Simulation summary

O₂Ge-back-bonded Ge dangling bond near the GeO₂/Ge(001) interface of model 2, 1.2 Å into the amorphous GeO2 from interface 1; r2SCAN (remark: one site in one model; one charge is only metastable; the same calculation in HSE06 missed its lab check); energy of the +1/0 charge transition level above the valence-band maximum of germanium 0.31 eV